Boltzmann equation in r2SCAN, with Mg's mass set to 65.4 gives MgZn3S4 in P-43m, no. 215 (temperature: 300, grain: 20, mass of: Mg, mass: 65.4) an average lattice thermal conductivity at 300 K (BTE, r2SCAN) with the atomic mass of one element changed of 27.90 W/m·K, a maximum directional κ_L at 300 K from the r2SCAN phonon Boltzmann transport equation with one element's mass modified of 27.90 W/m·K, a minimum over directions of the lattice thermal conductivity κ_l at 300 K from r2SCAN Boltzmann transport with mass substitution on one element of 27.90 W/m·K, a r2SCAN-BTE phonon thermal conductivity anisotropy factor (highest/lowest direction) at 300 K after changing the atomic mass of one element of 1.00, a κ_lat (avg., isotopically pure, 300 K, r2SCAN-BTE, mass of one element modified) of 30.35 W/m·K and a mean relative phonon linewidth at 300 K (BTE, r2SCAN, one element's mass changed) of 1.83 %.

Boltzmann equation in r2SCAN, with Mg's mass set to 65.4 gives Mg3MoN4 in Pmn2_1, no. 31 (temperature: 300, grain: 20, mass of: Mg, mass: 65.4) an average lattice thermal conductivity at 300 K (BTE, r2SCAN) with the atomic mass of one element changed of 31.67 W/m·K, a maximum directional κ_L at 300 K from the r2SCAN phonon Boltzmann transport equation with one element's mass modified of 33.74 W/m·K, a minimum over directions of the lattice thermal conductivity κ_l at 300 K from r2SCAN Boltzmann transport with mass substitution on one element of 28.51 W/m·K, a r2SCAN-BTE phonon thermal conductivity anisotropy factor (highest/lowest direction) at 300 K after changing the atomic mass of one element of 1.18, a κ_lat (avg., isotopically pure, 300 K, r2SCAN-BTE, mass of one element modified) of 34.87 W/m·K and a mean relative phonon linewidth at 300 K (BTE, r2SCAN, one element's mass changed) of 1.10 %.

Boltzmann equation in r2SCAN, with Sb's mass set to 300 gives magnesium antimonate (MgSb2O6) in P4_2/mnm, no. 136 (temperature: 300, mass of: Sb, mass: 300.0) an average lattice thermal conductivity at 300 K (BTE, r2SCAN) with the atomic mass of one element changed of 27.35 W/m·K, a maximum directional κ_L at 300 K from the r2SCAN phonon Boltzmann transport equation with one element's mass modified of 29.12 W/m·K, a minimum over directions of the lattice thermal conductivity κ_l at 300 K from r2SCAN Boltzmann transport with mass substitution on one element of 26.46 W/m·K, a r2SCAN-BTE phonon thermal conductivity anisotropy factor (highest/lowest direction) at 300 K after changing the atomic mass of one element of 1.10, a κ_lat (avg., isotopically pure, 300 K, r2SCAN-BTE, mass of one element modified) of 27.92 W/m·K and a mean relative phonon linewidth at 300 K (BTE, r2SCAN, one element's mass changed) of 0.82 %.

Boltzmann equation in r2SCAN, with Nd's mass set to 45 gives Nd3GaTe2 in C2/m, no. 12 (temperature: 300, mass of: Nd, mass: 45.0) (remark: without scattering by electrons; metallic, and in good metals electrons carry most of the heat; the lattice part leaves out scattering by electrons, so may be too high) an average lattice thermal conductivity at 300 K (BTE, r2SCAN) with the atomic mass of one element changed of 9.86 W/m·K, a maximum directional κ_L at 300 K from the r2SCAN phonon Boltzmann transport equation with one element's mass modified of 10.61 W/m·K, a minimum over directions of the lattice thermal conductivity κ_l at 300 K from r2SCAN Boltzmann transport with mass substitution on one element of 9.24 W/m·K, a r2SCAN-BTE phonon thermal conductivity anisotropy factor (highest/lowest direction) at 300 K after changing the atomic mass of one element of 1.15, a κ_lat (avg., isotopically pure, 300 K, r2SCAN-BTE, mass of one element modified) of 10.23 W/m·K and a κ_ph,a (300 K, r2SCAN BTE, modified mass for one atomic species) of 10.45 W/m·K.